First-principles data

When the reaction NCCN* → CCN* + N* on Ru(10-15) is calculated with r2SCAN+rVV10//rev-vdW-DF2 (remark: the same calculation in rev-vdW-DF2 missed its lab check), the activation barrier relative to the adsorbed reactant is 1.03 eV.

When bond cleavage in CH2N* yielding HCN* and H* on the Mo/N-terminated (001) facet of β-phase Mo2N is calculated with r2SCAN+rVV10//rev-vdW-DF2 (remark: the same calculation in rev-vdW-DF2 missed its lab check), the activation barrier relative to the adsorbed reactant is 0.43 eV.

When the dissociation of adsorbed Ta(NH3)F to adsorbed TaF and NH3 on N-terminated ε-TaN(10-11) is calculated with RPBE//rev-vdW-DF2 (remark: the barrier may be too low, as DFT didn't follow the whole path; the saddle is mainly another motion than the bond's breaking), the activation barrier relative to the adsorbed reactant is 0.42 eV.

We ran optB88-vdW//rev-vdW-DF2 on the reaction iPr-amd* → CH3CH(CH3)NC(CH2)NCH(CH3)CH3* + H* on Si-terminated NiSi2(111) (iPr-amd: N,N'-diisopropylacetamidinate) (remark: the same calculation in rev-vdW-DF2 missed its lab check) and found that its activation barrier relative to the adsorbed reactant is 0.87 eV.

When the decomposition of chemisorbed or physisorbed IrF3 to surface-bound IrF2 and F on Al/Ir-terminated IrAl(110) is calculated with optB88-vdW//rev-vdW-DF2 (remark: the same calculation in rev-vdW-DF2 missed its lab check; further bonds break past the saddle), the activation barrier relative to the adsorbed reactant is 0.51 eV.

When the reaction CH3CCHCH* → CH2CCHCH* + H* on Si-terminated PtSi(011) (axes b < a < c) is calculated with RPBE//rev-vdW-DF2, the activation barrier relative to the adsorbed reactant is 1.29 eV.

We ran optB88-vdW//rev-vdW-DF2 on the formation of adsorbed hydrogen and oxygen atoms from adsorbed OH on silicon-terminated hexagonal MoSi2(10-11) (remark: the same calculation in rev-vdW-DF2 missed its lab check) and found that its activation barrier relative to the adsorbed reactant is 0.89 eV.

When the reaction Al(acac)Cl2* → AlCl2* + acac* on Al/Ni-terminated NiAl(110) (acac: acetylacetonate) is calculated with r2SCAN+rVV10//rev-vdW-DF2 (remark: the same calculation in rev-vdW-DF2 missed its lab check), the activation barrier relative to the adsorbed reactant is 0.77 eV and the saddle-point energy with respect to the gaseous reactant is -0.37 eV.

We ran RPBE//rev-vdW-DF2 on the decomposition of surface-bound CH2CH(CH2)O to surface-bound CH2CH(CH)O and hydrogen adatom on Mo(321) and found that its activation barrier relative to the adsorbed reactant is 1.18 eV.

We ran optB88-vdW//rev-vdW-DF2 on the reaction CuO(dmap)* → Cu(dmap)* + O* on Cu(111) (dmap: 1-dimethylamino-2-propoxide) (remark: the same calculation in rev-vdW-DF2 missed its lab check; the saddle has no imaginary mode on a rigid slab) and found that its activation barrier relative to the adsorbed reactant is 0.27 eV.

We ran optB88-vdW//rev-vdW-DF2 on the reaction CO* → C* + O* on Si-terminated CoSi2(111) precovered with 3.6 CO per nm² (lateral cell area: 1.12 nm²) (remark: the same calculation in rev-vdW-DF2 missed its lab check on clean surfaces' barriers) and found that its activation barrier relative to the adsorbed reactant is 2.05 eV, its reverse activation energy relative to the separately adsorbed products is 0.51 eV, its saddle-point energy with respect to the gaseous reactant is 1.19 eV and its transition-state destabilisation relative to the clean surface, both energies referenced to the gas (positive = less stable) is 0.56 eV.

When Ti(C2H5)(CH3)Cl2_ads → Ti(C2H4)(CH3)Cl2_ads + H_ads on aluminum-terminated Al3Ti(110) is calculated with rev-vdW-DF2 (remark: this method missed its lab check; further bonds break past the saddle), the activation barrier relative to the adsorbed reactant is 1.07 eV.

When the dissociation step *CCCH2CHO → *CH2CHO + *C2 on the (110) facet of W is calculated with r2SCAN+rVV10//rev-vdW-DF2 (remark: the same calculation in rev-vdW-DF2 missed its lab check), the activation barrier relative to the adsorbed reactant is 0.65 eV.

When direct dissociation of CH* to adsorbed C and adsorbed H over Rh(211) is calculated with optB88-vdW//rev-vdW-DF2 (remark: the same calculation in rev-vdW-DF2 missed its lab check), the activation barrier relative to the adsorbed reactant is 0.81 eV.

We ran r2SCAN+rVV10//rev-vdW-DF2 on direct dissociation of CF* to adsorbed C and adsorbed F over Co(0001) (remark: the same calculation in rev-vdW-DF2 missed its lab check) and found that its activation barrier relative to the adsorbed reactant is 1.29 eV.

We ran RPBE//rev-vdW-DF2 on the dissociation of adsorbed CO2 into adsorbed CO and O on Ni/Si-terminated NiSi(010) (b < a < c setting) and found that its activation barrier relative to the adsorbed reactant is 0.60 eV and its saddle-point energy with respect to the gaseous reactant is 0.21 eV.

When the reaction SiH* → H* + Si* on Ir(111) is calculated with optB88-vdW//rev-vdW-DF2 (remark: the same calculation in rev-vdW-DF2 missed its lab check; the saddle is mainly another motion than the bond's breaking), the activation barrier relative to the adsorbed reactant is 0.71 eV.

We ran rev-vdW-DF2 on Al(C2H5)2F* → Al(C2H5)F* + C2H5* on Al/Co-terminated CoAl(110) (remark: this method missed its lab check) and found that its activation barrier relative to the adsorbed reactant is 0.00 eV and its saddle-point energy with respect to the gaseous reactant is -1.81 eV.

We ran optB88-vdW//rev-vdW-DF2 on the decomposition of chemisorbed or physisorbed CH2CH to surface-bound CH2C and H on Al/Rh-terminated RhAl(110) (remark: the same calculation in rev-vdW-DF2 missed its lab check) and found that its activation barrier relative to the adsorbed reactant is 0.50 eV.

We ran optB88-vdW//rev-vdW-DF2 on SiH2CH2CHCH2(ads) → SiHCH2CHCH2(ads) + H(ads) on Si-terminated IrSi(011) (axes b < a < c) (remark: the same calculation in rev-vdW-DF2 missed its lab check) and found that its activation barrier relative to the adsorbed reactant is 0.32 eV.

We ran rev-vdW-DF2 on the splitting of cyclo[CH(SiI)CHCHCHCH] into cyclo[CH(Si)CHCHCHCH] and atomic iodine on silicon-terminated MnP-type RhSi(011) (all species adsorbed, axes b < a < c) (remark: this method missed its lab check; the saddle has no imaginary mode on a rigid slab) and found that its activation barrier relative to the adsorbed reactant is 0.46 eV.

We ran rev-vdW-DF2 on CNH2(a) → CNH(a) + H(a) on the Al-terminated (001) face of θ-CuAl2 (remark: this method missed its lab check) and found that its activation barrier relative to the adsorbed reactant is 1.18 eV.

We ran optB88-vdW//rev-vdW-DF2 on TaCl* → Ta* + Cl* on Al-terminated Al3Ta(110) (remark: the same calculation in rev-vdW-DF2 missed its lab check) and found that its activation barrier relative to the adsorbed reactant is 0.91 eV.

We ran rev-vdW-DF2 on the reaction NO* → N* + O* on Ni-terminated δ-Ni2Si(100) (axes b < a < c) (remark: this method missed its lab check) and found that its activation barrier relative to the adsorbed reactant is 1.03 eV.